{"formula": "gaseous Co(NH2)(chd)", "case": "name: amido(1,3-cyclohexadiene)cobalt", "xc": "ωB97M-V without VV10//ωB97X-D3(BJ)", "remark": "not checked against measurements; a ground state's spin is unsure", "mean static electronic polarizability ⟨α⟩ [Å^3]": 16.1}
{"formula": "CH3 adlayer on the Si-terminated MoSi2(112) surface (tetragonal phase)", "case": "1.24 nm² cell", "xc": "RPBE//rev-vdW-DF2", "remark": "not checked against measurements", "average binding energy per adsorbate at 0.8 per nm², with negative meaning bound [eV]": -2.48, "average binding energy per adsorbate at 3.2 per nm², with negative meaning bound [eV]": -2.39, "average binding energy per adsorbate at 4.8 per nm², with negative meaning bound [eV]": -2.31}